CoAl$_2$SeO$_8$ in Cmmm, constrained to the CoAl$_2$TeO$_8$ lattice by MS1 => largest local spin magnetic moment μ$_{spin}$ 0.687 μB